First-principles data

Zn3SSeTe [Imm2], -1.5% uniaxial deformation along [010] by vdW-DF → CBM effective mass 0.13 m_0
Zn2HgS2Te [I-4m2], external pressure of 6 GPa by LMBJ → CBM effective mass 0.21 m_0
LaYCN2O2 [P3m1] by MS-B86bl (remark: doubtful: the cell isn't fully relaxed) → CBM effective mass 1.49 m_0
La2AgAuO4 [P-1], +2% uniaxial strain along [010], other dimensions held by r2SCAN-L → CBM effective mass 0.68 m_0
Cu2Sc2SiGeSe8 [C2] by DFT-PBEsol → CBM effective mass 1.06 m_0
BeMg4Se5 [I-4] by GLLB-SC → CBM effective mass 0.23 m_0
CsVCl6 [R-3m] by HISS → CBM effective mass 1.64 m_0
C30H12O4 [P-1], external pressure of 2 GPa by r2SCAN+D3(BJ) (remark: doubtful) → CBM effective mass 2.43 m_0
XeC2O4F2 [C2/m], (100)-plane biaxial strain: -1.5% by HSE12 → CBM effective mass 2.25 m_0
NaSeO2F [P2_1/m] by DFT-r2SCAN → CBM effective mass 1.68 m_0
Cd6MgZnS6Se2 [Fmm2] by DFT-r2SCAN → CBM effective mass 0.16 m_0
Ca2LaTaO6 [R-3] by DFT-PBEsol → CBM effective mass 0.76 m_0
Rb3K2AuSb2 [R-3m] by DFT-HSE06 → CBM effective mass 0.20 m_0
Ga7P2As4Sb [R3m] by DFT-HSE06 → CBM effective mass 0.07 m_0
rhombohedral lanthanum aluminate [R-3c], strained +1.5% in shear between [0001] and [11-20] by DFT-PBEsol (remark: doubtful: two programs disagree under PBEsol) → CBM effective mass 0.71 m_0
HfSn3S7Se [R3m], (0001)-plane biaxial strain: -1.6% by TASK → CBM effective mass 0.42 m_0